{"formula": "Sc₄SeS₂(101̄7)", "sg": "R3̄m", "xc": "DFT-r2SCAN", "surface energy [J/m²]": 0.72}
{"formula": "SrAl2O4", "sg": "Fd-3m", "xc": "DFT-HSE06", "net magnetic moment [μB per atom]": 0.00}
{"formula": "Ba2ZnGe2O7", "sg": "P-421m", "xc": "DFT-r2SCAN", "bulk modulus [GPa]": 84}
{"formula": "In₂Sn₃S₇", "sg": "P2₁/m", "xc": "DFT-HSE06", "theoretical least direct gap [eV]": 1.02}
{"formula": "chalcopyrite CuGaS₂", "xc": "an optimally tuned hybrid (PBE-based)", "tuned share of exact exchange at short range [%]": 24.9, "spread of the Wannier function that it's tuned on [Å²]": 3.31}
{"formula": "stannite CuZn2GaSe4", "sg": "I-42m", "case": "(001) surface, sites: 1", "xc": "RPA, on RPBE's structures", "adsorption energy of CO in the RPA [eV]": -0.07}
{"formula": "LaNi₄Pt(041)", "sg": "Cmmm", "xc": "DFT-r2SCAN", "work function [eV]": 3.75}
{"formula": "Mg2GeO4", "sg": "Fd-3m", "case": "interstitial Na", "xc": "the study of a defect (r2SCAN, against HSE06's band edges, with one trapped carrier's self-interaction removed)", "defect's formation energy in mid-gap, under the growth that favours it [eV]": 3.71, "interstitial's formation energy in mid-gap, from its element [eV]": 2.40}
{"formula": "Cu₃Ir₄O₁₂(310)", "sg": "Im3̄", "xc": "DFT-r2SCAN", "adsorption energy of whole H2 in r2SCAN [eV]": -0.47}
{"formula": "Ta4N5", "sg": "I4/m", "xc": "DFT (LDA)", "bulk modulus [GPa]": 330}
{"formula": "La₂FeO₅", "sg": "P2₁/c", "xc": "DFT-HSE06", "formation energy [eV per atom]": -2.76}
{"formula": "CoPt₂", "sg": "I4₁/amd", "xc": "DFT-r2SCAN", "density [g/cm³]": 17.53, "energy above competing phases [meV/atom]": 26, "cohesive energy [eV/atom]": 5.49, "states at Fermi level [per eV per atom]": 0.80}
{"formula": "PrMnSi₂", "sg": "Cmcm", "xc": "DFT-r2SCAN", "volume [Å³ per atom]": 18.9}
{"formula": "Tm2AlSi2", "sg": "Immm", "case": "(112) surface", "xc": "DFT-r2SCAN", "work function [eV]": 3.77}
{"formula": "Pb₂Sb₂Te₄S", "sg": "P3̄m1", "xc": "HSE06+D3", "theoretical least direct gap [eV]": 0.40, "theoretical band gap with spin-orbit coupling [eV]": 0.21, "density [g/cm³]": 7.47, "energy above competing phases [meV/atom]": 15}
{"formula": "Rb₂V₃O₈", "sg": "P4bm", "xc": "r2SCAN+rVV10", "volume [Å³ per atom]": 16.5}